formula  space group  system  method  result
TiMoC  R3m  (11-20) surface, 7.5 Å film  r²SCAN+SOC  computed band gap 0.00 eV
NbFeIrAl  F-43m  -  PBEsol  volume 13.9 Å³/atom
Ga2AlP3  Cc  (010)-oriented surface, 17.3 Å thick film  HSEsol  computed band gap 1.74 eV
scheelite-type GdVO4  -  (001)-oriented surface, 8.5 Å thick film  BEEF-vdW  electron affinity 4.75 eV